Calculated properties

Formula  Space group  Case  Functional  Remark  Weak-field ordinary Hall coefficient at 295 K with the magnetic field along the a axis [×10⁻¹⁰ m³/C]  Initial slope dρ_H/dB of the ordinary Hall resistivity for B ∥ b at 295 K (negative if electron-like) [×10⁻¹⁰ m³/C]  Normal Hall coefficient at 295 K in a weak magnetic field parallel to c (negative for n-type conduction) [×10⁻¹⁰ m³/C]  Ordinary Hall effect (OHE) coefficient averaged over orientations at 295 K (weak field, negative for electrons) [×10⁻¹⁰ m³/C]
NbIr  Pmma, #51  r2SCAN-relaxed structure, b < c < a  HSE06 + Boltzmann transport with a constant mean free path  the same calculation in r2SCAN missed its lab check  -0.015  1.29  1.03  0.771